Calculated properties

transition-state theory on PBEsol with r²SCAN+rVV10's prefactor gives a single iridium adatom on copper (100) subjected to 1.5% in-plane biaxial compression (remark: not checked against measurements; the prefactor is assumed, and may be tenfold off) a site-exchange rate per path with a top-layer atom, 25 °C of 0.0070 s⁻¹, a site-exchange rate per path with a top-layer atom, 100 °C of 6.1 s⁻¹, a site-exchange rate per path with a top-layer atom, 250 °C of 14000 s⁻¹ and a site-exchange rate per path with a top-layer atom, 400 °C of 990000 s⁻¹.